Crystal; Symmetry; System; Theory; Result
infinite-layer LaNiO₂; -; biaxial ε∥ = -2%, (100) plane; GGA-PBEsol; "N(E) within ~0.2 eV of EF 0.316 states/eV per atom; average vF 4.843 10⁵ m/s; maximum site-projected spin moment 0.000 Bohr magnetons; strain energy Es 9.861 meV/atom; direction-averaged in-plane stress σip (positive for tension) -6.643 GPa"
Ti₄MoCo₅; No. 123; -; r2SCAN meta-GGA; "N(E) within ~0.2 eV of EF 0.668 states/eV per atom; spin polarisation near the Fermi level 40.30 %; maximum site-projected spin moment 1.359 Bohr magnetons"
Sc2Si; P-3m1; -; revTPSS; "N(E) within ~0.2 eV of EF 1.233 states/eV per atom; average vF 2.075 10⁵ m/s"
TaAgNi₂; No. 139; -; GGA-PBEsol; "N(E) within ~0.2 eV of EF 0.935 states/eV per atom; average vF 2.189 10⁵ m/s; G_VRH 49.85 GPa; Hill-averaged Young's modulus 138.7 GPa; second-order elastic constant C11 272.3 GPa; second-order elastic constant C12 158.5 GPa"
Ru₂W₃CN₄; No. 156; at the lattice parameters of Ti₂W₃CN₄; HSE06 hybrid DFT; N(E) within ~0.2 eV of EF 0.257 states/eV per atom
Re₃S₅Te; No. 8; -; mBEEF; N(E) within ~0.2 eV of EF 0.626 states/eV per atom
Hf₂WGa₃; No. 166; -; GGA-PBEsol; "N(E) within ~0.2 eV of EF 0.526 states/eV per atom; G_VRH 90.59 GPa; Hill-averaged Young's modulus 228.4 GPa; second-order elastic constant C11 258.5 GPa; second-order elastic constant C12 95.95 GPa; second-order elastic constant C13 108.5 GPa"
TaNi₆Ga; No. 187; -; SCAN+rVV10; N(E) within ~0.2 eV of EF 0.421 states/eV per atom
ThSi2-type YSi₂; No. 141; +1.5% axial strain in the [100] direction; HISS; "N(E) within ~0.2 eV of EF 0.289 states/eV per atom; strain energy Es 0.617 meV/atom; applied uniaxial stress (σ > 0 for tension) 0.595 GPa"
V₆Mo; No. 148; biaxial ε∥ = +3%, (0001) plane; BEEF-vdW; "N(E) within ~0.2 eV of EF 1.558 states/eV per atom; strain energy Es 13.04 meV/atom; direction-averaged in-plane stress σip (positive for tension) 4.941 GPa"
Hf₆TeSe₃; No. 38; biaxial ε∥ = +0.5%, (001) plane; MVS; N(E) within ~0.2 eV of EF 0.293 states/eV per atom
Sc₄SiGeS₂; No. 119; at the lattice parameters of Y₄SiGeS₂; GGA-PBEsol; N(E) within ~0.2 eV of EF 0.210 states/eV per atom
cubic Nb₃Sn; -; +2% axial strain along [111] at fixed cross-section; rSCAN; N(E) within ~0.2 eV of EF 1.373 states/eV per atom
Ru₃CuAl₂; No. 156; -; HSE06 hybrid DFT; N(E) within ~0.2 eV of EF 0.688 states/eV per atom
Nb₄InC₂O; No. 187; -; r2SCAN-L; N(E) within ~0.2 eV of EF 0.406 states/eV per atom
CaZn3Al; I4mm; -; r2SCAN meta-GGA; "N(E) within ~0.2 eV of EF 0.393 states/eV per atom; free-carrier plasma energy averaged over all directions 6.771 eV; in-plane Drude plasma frequency 6.552 eV; bare c-axis plasma frequency ωp,c 7.189 eV; orientation-averaged ρλ product 10.34 10⁻¹⁶ Ω m²; basal-plane ρλ 10.36 10⁻¹⁶ Ω m²"